DFT-PBEsol gives orthorhombic Pd2YLa (space group Amm2) a lowest q = 0 optical phonon frequency ν_opt (minus sign if imaginary) of 78.38 1/cm, an electron-phonon coupling parameter of 0.315 and a conduction-electron mean free path at 300 K of 6.927 nm.
PET-MAD-S 1.6 (machine-learned potential) predicts that TiMo3C2N2 (space group I4/mmm) has an E_form of -0.44 eV atom⁻¹.
PBEsol+DMFT predicts that MnCo2Zn4 (space group R-3m) has a largest long-lived d-shell local moment in the paramagnetic state of 3.321 μ_B and a maximum equal-time d-shell moment of 3.497 μ_B.
GAM predicts that tetragonal Al2In2AsSb3 (space group P-4m2) (remark: without LO-TO splitting) has a highest-frequency Γ mode without LO–TO splitting of 307 1/cm.